Calculated properties

Formula, System, Method, Remark, "log₁₀ of the net reaction rate per surface site (s⁻¹) at 150 °C, side reactions ignored", "log₁₀ of the net reaction rate per surface site (s⁻¹) at 250 °C, side reactions ignored", "log₁₀ of the net reaction rate per surface site (s⁻¹) at 350 °C, side reactions ignored"
"methylated amorphous SiO₂ as a model for SiOCH, with 2.8 Si–CH₃ nm⁻² and 1.4 OH nm⁻²", "reaction C-H* + RuO4 → C-(RuO4·H)* at a full inhibitor layer of HCOOH (bound by HCOOH + OH* → CHO2* + H2O; 1.4 per nm²), less one molecule per cell,, 1.45 nm² slab cell, gas phase at 10 Pa", transition-state theory on rev-vdW-DF2//r²SCAN+rVV10, "not checked against measurements; one patch of a glass that a learned potential made; the product can fall back, so it assumes a further step that takes 1 s; the slab may have a lower form; with estimated vibrations", -9.4, -8.1, -8.7
β-Si₃N₄(0001) with 6.0 × 10¹⁴ cm⁻² OH and 6.0 × 10¹⁴ cm⁻² NH, "reaction N-H* + Hf(NMe2)4 → N-Hf(NMe2)3* + HNMe2 (Hf(NMe2)4 = tetrakis(dimethylamido)hafnium) at a full inhibitor layer of (dimethylamino)trimethylsilane (bound by SiMe3(NMe2) + H* → SiC3H9* + C2H7N; 2.0 per nm²), 1.50 nm² slab cell, gas phase at 10 Pa", transition-state theory on r²SCAN+rVV10, "not checked against measurements; from a constrained structure, not a true saddle; the final products' energy is unknown; the slab has a lower form; with estimated vibrations", -64.7, -52.9, -44.9